{"formula": "NdRh3Si2", "sg": "Imma", "case": "(110) surface, ending in Si over Rh and, on the other side, ending in Rh over Nd", "xc": "DFT-r2SCAN", "averaged surface energy E_surf [J/m²]": 2.07, "tensile surface stress averaged over both faces and all in-plane directions [N/m]": 1.5}
{"formula": "2H-WS₂", "case": "K interstitial (Kᵢ)", "xc": "DFT-HSE06", "transition level ε(1+/0) measured from the VBM [eV]": 1.51, "transition level ε(1+/0) measured down from the CBM [eV]": 0.08}
{"formula": "bixbyite In₂O₃", "sg": "Ia-3", "case": "C-vacancy pair (CO–VO)", "xc": "DFT-HSE06", "remark": "the host may rearrange around C_O–v_O(+4)", "transition level ε(4+/0) measured from the VBM [eV]": 2.16, "transition level ε(4+/0) measured down from the CBM [eV]": 0.44}
{"formula": "YVO4", "sg": "I41/amd", "case": "interstitial V", "xc": "r2SCAN with HSE06 band edges", "remark": "further charges may be stable", "full width at half maximum of the emission band at 300 K for electron capture at charge +3 [eV]": 0.53}
{"formula": "ZrS₁.₈₇₅Se₁.₁₂₅", "sg": "P2₁/m", "case": "statistically disordered mixed crystal", "xc": "r2SCAN+rVV10", "ΔE_mix [meV per atom]": 9.7, "regular-solution interaction parameter [eV per shared site]": 0.055, "D_calc [g/cm3]": 4.49, "excess volume relative to Vegard's law [%]": 0.6}
{"formula": "Sr3Hg2", "sg": "P4/mbm", "case": "(110) surface, ending in Sr over Sr2Hg2", "xc": "DFT-r2SCAN", "WF [eV]": 2.59}
{"formula": "cubic Sc₂O₃", "sg": "Ia-3", "case": "Al-vacancy pair (AlSc–VSc)", "xc": "DFT-HSE06", "metastable transition level ε(0/1−) measured from the VBM [eV]": 2.09, "metastable transition level ε(0/1−) measured down from the CBM [eV]": 3.61, "metastable transition level ε(1−/2−) measured from the VBM [eV]": 2.00, "metastable transition level ε(1−/2−) measured down from the CBM [eV]": 3.70, "metastable transition level ε(2−/3−) measured from the VBM [eV]": 1.83, "metastable transition level ε(2−/3−) measured down from the CBM [eV]": 3.87}
{"formula": "Sc5Rh4Si10", "sg": "P4/mbm", "case": "(110) surface, ending in 2 Si over 2 Sc", "xc": "DFT-r2SCAN", "WF [eV]": 4.47}
{"formula": "V0.25Ti0.75O2", "sg": "C2/m", "case": "random alloy", "xc": "r2SCAN+U", "average sphere-integrated spin moment magnitude per V atom [μB]": 0.75}
{"formula": "ordered Mg₀.₇₅Zn₀.₂₅O(11-1) surface", "sg": "Cm", "case": "terminated by Mg₂O₂ over MgZnO₂, from the bulk band edges", "xc": "DFT-HSE06", "electron affinity χ [eV]": 1.98}
{"formula": "Hg₂SnS₂Br₂(10-2) surface", "sg": "P2₁/c", "case": "terminated by S over Hg, S and Sn", "xc": "r2SCAN+rVV10", "calculated forbidden gap width at the crystal surface [eV]": 2.09}
{"formula": "MgTi₁₄O₂₅(001) surface", "sg": "C2/c", "case": "terminated by MgTi₄O₅ over 5 O, from the bulk band edges", "xc": "r2SCAN+U", "electron affinity χ [eV]": 2.04}
{"formula": "CaRu2Ge2", "sg": "I4/mmm", "case": "(001) surface, ending in half a plane of Ca over Ge", "xc": "DFT-r2SCAN", "WF [eV]": 2.51}
{"formula": "2H-AlN", "case": "Ga-Ga pair (GaAl–GaAl)", "xc": "PBE0", "association energy for Ga(Al) (q = 0) + Ga(Al) (q = 0) → (Ga(Al)-Ga(Al)) (q = 0) (energy released on pairing) [eV]": -0.01}
{"formula": "C9H10N4S2", "sg": "P-1", "case": "N vacancy, site 2i at 0.39 0.29 0.87", "xc": "r2SCAN+rVV10 with HSE06 band edges", "transition level ε(1+/0) measured from the VBM [eV]": 0.84, "transition level ε(1+/0) measured down from the CBM [eV]": 3.36, "transition level ε(0/1−) measured from the VBM [eV]": 1.32, "transition level ε(0/1−) measured down from the CBM [eV]": 2.88}
{"formula": "magnesioferrite (MgFe₂O₄)", "case": "(110) slab, terminated by a half layer of O over a half layer of Fe, a half layer of O and MgFeO₂", "xc": "r2SCAN+U", "specific surface energy [J/m²]": 1.62}
{"formula": "m-ZrO₂", "case": "C-Y pair (CO–YZr)", "xc": "DFT-HSE06", "remark": "C_O–Y_Zr(+5) may not be converged", "μ_spin(q = +5) [μB]": 0}
{"formula": "ordered Ba₀.₅Sr₀.₅ZnOSe", "sg": "P3m1", "case": "F incorporated on the O sublattice (FO), site 1c at 2/3 1/3 0.45", "xc": "DD-RSH-CAM", "remark": "further charges may be stable", "transition level ε(1+/1−) measured from the VBM [eV]": 3.89, "transition level ε(1+/1−) measured down from the CBM [eV]": 0.13}
{"formula": "δ-WC(0001) surface", "case": "terminated by a half layer of C over W", "xc": "DFT-r2SCAN", "shift of the outer C atoms toward the vacuum, relative to the slab midplane [Å]": -0.29}
{"formula": "Ca₆HfO₈", "sg": "Fm-3m", "case": "missing O atom (VO), site 24e at 0.22 0 0, in the growth that favours it most", "xc": "r2SCAN with HSE06 band edges", "remark": "further charges may be stable", "E_form at the VBM (q = +2) [eV]": -5.68, "E_form at the VBM (q = +1) [eV]": -2.93, "E_form at the VBM (q = 0) [eV]": 1.29}
{"formula": "Mg5Se4S", "sg": "Immm", "case": "(010) surface, ending in Mg5Se4S over Mg5Se4S, from the bulk band edges", "xc": "DFT-HSE06", "ionization potential (IP) [eV]": 5.45}
{"formula": "Li3BN2", "sg": "P21/c", "case": "interstitial N", "xc": "r2SCAN with HSE06 band edges", "transition level ε(1+/0) measured from the VBM [eV]": 0.68, "transition level ε(1+/0) measured down from the CBM [eV]": 4.03, "transition level ε(0/1−) measured from the VBM [eV]": 2.28, "transition level ε(0/1−) measured down from the CBM [eV]": 2.43, "transition level ε(2−/3−) measured from the VBM [eV]": 3.33, "transition level ε(2−/3−) measured down from the CBM [eV]": 1.37}
{"formula": "Gd2Mo4O15", "sg": "P-1", "case": "(1-10) surface, ending in O over Gd and O, from the bulk band edges", "xc": "DFT-HSE06", "electron affinity χ [eV]": 3.91}
{"formula": "Np₂Co₂In(100) surface", "sg": "P4/mbm", "case": "terminated by a half layer of In over Co", "xc": "DFT-r2SCAN", "shift of the outer In atoms toward the vacuum, relative to the slab midplane [Å]": 0.02}
{"formula": "CaTiN₂(100) surface", "sg": "Pmmn", "case": "terminated by CaTiN₂ over CaTiN₂, from the bulk band edges", "xc": "DFT-HSE06", "electron affinity χ [eV]": 2.24}
{"formula": "In2Te3", "sg": "Imm2", "case": "(130) surface, ending in In over Te", "xc": "r2SCAN+rVV10", "specific surface energy [J/m²]": 0.37}
{"formula": "Bi1.25Fe0.75S3", "sg": "Pnma", "case": "random alloy", "xc": "r2SCAN+rVV10", "remark": "The cell didn't keep the structure that is given, since its atoms moved up to 1.2 Å from their sites and it was strained by 20%, so its values are those of a distorted form", "average sphere-integrated spin moment magnitude per Fe atom [μB]": 3.54, "average sphere-integrated spin moment magnitude per S atom [μB]": 0.08}
{"formula": "LaYZn₂As₂O₂", "sg": "P4mm", "case": "Zr incorporated on the Y sublattice (ZrY)", "xc": "r2SCAN with HSE06 band edges", "number of unpaired electrons (q = +1)": 0.00, "number of unpaired electrons (q = 0)": 1}
{"formula": "Ge5Si11", "sg": "Cm", "case": "(100) surface, ending in GeSi3 over GeSi3, GeSi3, GeSi3 and GeSi3, from the bulk band edges", "xc": "DFT-r2SCAN", "ionization potential (IP) [eV]": 4.88}
{"formula": "ZrSnSe₄", "sg": "Cmc2₁", "xc": "r2SCAN+rVV10", "χ (monolayer) [eV]": 4.13, "overall nucleus-to-nucleus thickness of the 2D sheet [Å]": 7.11, "bulk layer spacing d [Å]": 7.69, "d_min (interlayer, atom to atom) [Å]": 3.72}
{"formula": "MgO", "sg": "Fm-3m", "case": "Ga-vacancy pair (GaMg–VO)", "xc": "PBE0", "transition level ε(3+/2+) measured from the VBM [eV]": 2.48, "transition level ε(2+/1+) measured from the VBM [eV]": 3.08, "transition level ε(1+/0) measured from the VBM [eV]": 5.90, "transition level ε(0/1−) measured from the VBM [eV]": 6.24}
{"formula": "V₃Te(110) surface", "sg": "Pm-3n", "case": "terminated by Te over V and, on the other side, terminated by V over V and V", "xc": "DFT-r2SCAN", "averaged surface energy E_surf [J/m²]": 1.77, "tensile surface stress averaged over both faces and all in-plane directions [N/m]": 3.6}